Computed values

r²SCAN ΔSCF on r²SCAN+rVV10 geometries predicts that a Br atom (bonded to Al, and to 2 Cu of the surface) of intact adsorbed AlBr3 on adsorbate-free Cu (111) facet (coverage 1.14 × 10¹⁴ cm⁻²) (remark: its lab check passed, but had no case like this) has a core-level Br 3d5/2 binding energy (from the Fermi level, calibrated to one measured line) of 69.00 eV.
RPBE ΔSCF on r²SCAN+rVV10 geometries gives a Br atom (in Br2Si; bonded to Si, and to Ir of the surface) of reacted SiBr4 (split into Br2Si (on Ir) and 2 × Br (on Ir)) on adsorbate-free Ir (111) facet (coverage 0.98 × 10¹⁴ cm⁻²) (remark: its lab check passed, but had no case like this; other products may be lower) a core-level Br 3d5/2 binding energy (from the Fermi level, calibrated to one measured line) of 69.04 eV.